pristine TiN (100) facet, surface Ti atom (bonded to 5 N, and to C of the adsorbate; 0.1 Å below the adsorbate-free surface's top heavy atom) beside intact adsorbed GaMe3, at a coverage of 0.86/nm² by r2SCAN+rVV10 → distance from Ti to its nearest bonded N neighbour 2.05 Å, largest bonded Ti–N distance 2.18 Å, bond length between surface Ti and adsorbate C 2.67 Å